Computed values

Within ωB97M-V/SMD//B3LYP-D4, the second transition state in the aqueous cleavage of the Hf-N bond of HfF3-NH2 (a cluster model of the oxidised surface of a nitride of Hf) by HF2⁻ (3 further explicit waters, etchant at 1 mol/L, a path on which the metal first binds the new group; at this point: Hf-F forms) is found to have a WBI(Hf–N_leaving) of 0.36, an IAO-derived charge of the hafnium center of 1.88 e, an IAO charge on the leaving N of -0.80 e and a Hf-F WBO (bond being formed) of 0.11.